First-principles data

| formula | system | theory | remark | segregation energy at the most favorable site relative to the corresponding bulk Al3Sc site, negative if segregating [eV] |
|---|---|---|---|---|
| Cl substituting for Sc at the Σ5 (310)[001] symmetric tilt grain boundary in L12 Al3Sc | 0.95 solute atoms per nm² | PBEsol | not checked against measurements | -1.51 |